Calculated properties

[transition-state theory on r2SCAN+rVV10] bare W(110) slab, reaction SiH3(NSi2H6) → SiH3* + NSi2H6* at a full inhibitor layer of aniline (bound by aniline → C6H6N* + ½ H2; 2.7 per nm²), 1.48 nm² cell, gas at 10 Pa (remark: not checked against measurements; an unconfirmed saddle; other bonds change too; the true top may be higher; with estimated vibrations): log10 of the back-reaction rate constant in s⁻¹ at 250 °C = 9.0, base-10 logarithm of the per-site forward rate in s⁻¹ at 250 °C, assuming no reverse reaction = 4.3